Computed values

cubic titanium trialuminide
functional: EAM (force field)
volume: 16.6 Å³ per atom

CoNi5 [Cmmm], (010) surface, 10.4 Å film
functional: HSE
theoretical band gap: 0.00 eV